| formula | symmetry | case | functional | result |
|---|---|---|---|---|
| copper zinc iodide Cu2ZnI4 | Fmm2 | - | DFT (r2SCAN) | volume 31.3 Å³/atom |
| strontium iridium oxide SrIr2O6 | P-31m | - | TASK | net spin moment 0.23 Bohr magnetons per atom |
| indium cobalt nickel selenide InCo4NiSe8 | F-43m | - | DFT (PBEsol) | calculated density 6.841 g/cm^3; mean NN distance 2.370 angstrom; unit cell dimension a 10.04 angstrom; average distance from the Co site to its 6 nearest neighbors 2.366 angstrom |
| PtCo5Ni4 intermetallic | P3m1 | - | DFT (PBEsol) | E_form 0.05 eV atom⁻¹ |
| B4PAsSb2 | Amm2 | - | vdW-DF2 | volume 16.4 Å³/atom |
| hafnium titanium tin sulfide Hf2Ti2SnS10 | C2/m | under biaxial strain of +2.4% in the (100) plane | rev-vdW-DF2 | volume 21.8 Å³/atom |
| C4H11NO2Te | Pmn21 | at 3 gigapascals | M11 | theoretical energy gap 8.84 eV |
| lanthanum cadmium platinum oxide La2CdPtO6 | R-3 | uniaxial strain ε = -2.4% along [1-100] | GW (G0W0 from r²SCAN) | theoretical energy gap 3.36 eV |